Task: estimate the PBEsol ΔSCF on r2SCAN+rVV10 geometries result for a surface Al atom (bonded to 6 O; 0.7 Å below the adsorbate-free surface's top heavy atom) beside the adsorbed product of the step Hf(NEtMe)4 → Hf(NEtMe)3* + NEtMe* on bare α-Al2O3(0001) (coverage 0.73 per nm²) (remark: its lab check passed, but had no case like this; its calibration, in a metal, may not carry over; the product may have lower forms).
Answer: core-level Al 2p3/2 binding energy (from the vacuum level of the adsorbate-free surface, calibrated to one measured line) 78.37 eV